Computed values

Co5Cu4MgO10 (No. 6) by r2SCAN+U => E_f -1.23 eV/atom
Au2RuSe3 (No. 2) by r2SCAN+rVV10 => V/N 22.3 Å³/atom